First-principles data

compound; symmetry; system; method; remark; result
Ca1 Sb1 Sc1; I4/mmm; neutral antimony antisite on the calcium site, supercell size: 30 atoms; PBEsol; -; density of states within about 0.4 eV of the Fermi energy 0.894 states/eV per atom
Co3Si4; C2/m; -; HSE06; -; density of states within about 0.4 eV of the Fermi energy 0.428 states/eV per atom
C5 Mo1 Ti4; R3̄m; -; OFR2; -; density of states within about 0.4 eV of the Fermi energy 0.266 states/eV per atom
Sn4S3SeTe4; P3m1; neutral Te vacancy (site 1 of 4), 36-atom cell; LDA; doubtful: the cells may differ in a second way, such as a distortion that only some of them made, so their differences needn't come from the stated change; density of states within about 0.4 eV of the Fermi energy 0.302 states/eV per atom
Al5 Ge1; Cmmm; neutral vacancy on the germanium sublattice, supercell size: 36 atoms; LDA; -; density of states within about 0.4 eV of the Fermi energy 0.410 states/eV per atom
ordered Zr₀.₇₅Ti₀.₂₅N; C2/m; -; MS1; -; density of states within about 0.4 eV of the Fermi energy 0.370 states/eV per atom
B2 PdAl; Pm3̄m; hafnium at the palladium position, 1 in every 16 substituted; HISS; -; density of states within about 0.4 eV of the Fermi energy 0.321 states/eV per atom
Mn1 Pt1; P4/mmm; chromium at the platinum position, 1 in every 16 substituted; HSEsol; -; "density of states within about 0.4 eV of the Fermi energy 0.284 states/eV per atom; electron spin polarization in an energy window around EF 3.23 %; net magnetic moment of the simulation cell (spin only) 4.393 Bohr magnetons; largest local magnetic moment (spin contribution) 4.239 Bohr magnetons"
Al1 Hf1 Pd6; P4/mmm; tantalum at the hafnium position, 1 in every 4 substituted; r2SCAN+D3(BJ)-ATM; -; density of states within about 0.4 eV of the Fermi energy 0.367 states/eV per atom
NbReS4; P-1; Ta substituting for Nb, 1 in 6; r2SCAN+D3(BJ); doubtful: the cells may differ in a second way, such as a distortion that only some of them made, so their differences needn't come from the stated change; density of states within about 0.4 eV of the Fermi energy 0.292 states/eV per atom
Cu2 Mg1 Se4 Sn1; P4̄2m; iodine at the selenium position, with 6.25% iodine; r2SCAN; -; density of states within about 0.4 eV of the Fermi energy 0.117 states/eV per atom
Cu2SnTe3; Cm; Si substituting for Cu, 1 in 10; r2SCAN+SOC; -; density of states within about 0.4 eV of the Fermi energy 0.346 states/eV per atom